{"formula": "Cs2SnCl4I2", "sg": "#139", "xc": "PET-OMAD-S (machine-learned potential)", "G_VRH [GPa]": 5.66, "E_Hill [GPa]": 14.32, "C11 [GPa]": 19.26, "C12 [GPa]": 5.94, "C13 [GPa]": 7.48, "C33 [GPa]": 12.26}
{"formula": "Nd2Ni2Al", "sg": "Immm", "xc": "r²SCAN", "mean density of states in a window of roughly ±0.2 eV centred on E_F [states/eV per atom]": 1.026, "spin polarization near the Fermi level [%]": 32.27, "highest spin moment of any atom [Bohr magnetons]": 2.871}
{"formula": "Cu2CrS4", "case": "V_Cr^× in a sheet, 28-site supercell", "xc": "HSE06", "remark": "doubtful", "calculated widest DOS gap near the Fermi level E_F [eV]": 0.752, "calculated energy gap between occupied and unoccupied states [eV]": 0.752}
{"formula": "TaPd2", "sg": "#71", "case": "Ti_Pd, 1-in-18 replacement", "xc": "r²SCAN", "energy of substitution [eV]": 1.07}
{"formula": "ZrPdAs", "sg": "#157", "case": "As_i^×, 27-site supercell", "xc": "r²SCAN", "mean density of states in a window of roughly ±0.4 eV centred on E_F [states/eV per atom]": 0.444}
{"formula": "CuAl2Se3I", "sg": "#8", "case": "(010) surface, 3.9 Å thick film", "xc": "r²SCAN", "surface energy [J/m2]": 0.38}
{"formula": "Ta2Mo3S5Se5", "sg": "#8", "xc": "rev-vdW-DF2", "remark": "doubtful: it includes the strain energy of another functional's geometry", "heat of formation [eV/atom]": -0.94}
{"formula": "Zr5Pb3Sb", "sg": "#193", "case": "In_Pb, 1-in-12 replacement", "xc": "LDA", "remark": "doubtful: it includes the strain energy of another functional's geometry", "energy of substitution [eV]": 0.02}
{"formula": "InGa5Te3Se3", "case": "Te_Ga^× (site 5 of 5) in a sheet, pure-element reservoirs, 36-atom supercell", "xc": "PET-OMat-S+D3(BJ) (machine-learned potential)", "E_form [eV]": 2.23}
{"formula": "Mg3PdIn", "case": "film, in (001) orientation,, ~9 Å thick, indexed on the ordered crystal's axes, outermost In replaced by Tl", "xc": "PBEsol", "work function φ [eV]": 3.96}
{"formula": "Hf2Pt2GaBi", "sg": "#122", "case": "(110) surface, 6.7 Å thick film", "xc": "r²SCAN+D3(BJ)-ATM", "surface energy [J/m2]": 1.90}
{"formula": "Ir3Zn", "sg": "#139", "xc": "vdW-DF3-opt2", "calculated bandgap energy [eV]": 0.00}
{"formula": "CaY2Rh9", "sg": "#12", "case": "C_i^×, 36-site supercell", "xc": "r²SCAN", "maximum atomic displacement in the host lattice [angstrom]": 0.601}
{"formula": "W2Mo", "sg": "#63", "xc": "LDA", "mean density of states in a window of roughly ±0.2 eV centred on E_F [states/eV per atom]": 0.516}
{"formula": "MnFe4Co2", "sg": "#42", "case": "Ru_Fe (next to 6 Fe and 2 Mn), 25% Ru substitution", "xc": "PBEsol", "remark": "doubtful", "mean density of states in a window of roughly ±0.4 eV centred on E_F [states/eV per atom]": 1.089, "spin polarization near the Fermi level [%]": -30.77, "total magnetization of the cell [Bohr magnetons]": 9.678, "highest spin moment of any atom [Bohr magnetons]": 2.618}
{"formula": "Au8Ag3Al2", "sg": "#65", "case": "Ge_Al, 1-in-4 replacement", "xc": "r²SCAN", "mean density of states in a window of roughly ±0.4 eV centred on E_F [states/eV per atom]": 0.303}
{"formula": "Bi2GeO5", "sg": "#8", "xc": "OFR2", "calculated widest DOS gap near the Fermi level E_F [eV]": 2.023, "calculated energy gap between occupied and unoccupied states [eV]": 2.023, "observed": "Bi2GeO5 (orthorhombic, Cmc21): optical gap = 3.35 eV (powder, nanostructure, from absorption edge near 370 nm, nanosheet microflowers, UV-vis diffuse reflectance)"}
{"formula": "MgTiF6", "sg": "#148", "case": "Bi_Mg, 1-in-4 replacement", "xc": "LDA+U", "total magnetization of the cell [Bohr magnetons]": 1, "highest spin moment of any atom [Bohr magnetons]": 0.318}
{"formula": "KClF2", "sg": "#166", "case": "(11-20) surface, 10.8 Å thick film", "xc": "PBEsol", "calculated bandgap energy [eV]": 3.10}
{"formula": "MnCo5", "sg": "P4/mmm", "case": "(110) surface, 6.9 Å film", "xc": "HSE03", "remark": "doubtful: it includes the strain energy of another functional's geometry", "surface energy [J/m2]": 1.01}
{"formula": "Ir3Co", "sg": "#139", "case": "(100) surface, 3.7 Å thick film", "xc": "PBEsol+DMFT", "calculated bandgap energy [eV]": 0.00}
{"formula": "Ta8Au", "sg": "#139", "case": "(110) surface, 20.4 Å thick film", "xc": "PBEsol", "surface energy [J/m2]": 3.02}
{"formula": "InPO4", "sg": "I41/amd", "case": "Ge substituting for In, 1 in 6", "xc": "r²SCAN", "total magnetization of the cell [Bohr magnetons]": 1, "highest spin moment of any atom [Bohr magnetons]": 0.277}
{"formula": "Ir5ZnAl4", "sg": "#123", "xc": "PBEsol", "C33 [GPa]": 400.1, "C44 [GPa]": 139.5, "Voigt-Reuss-Hill Poisson ratio ν_VRH": 0.271, "polycrystalline longitudinal elastic wave velocity v_l [km/s]": 5.465, "S-wave velocity of the polycrystalline material [km/s]": 3.061, "Debye temperature from elastic constants [K]": 427.7}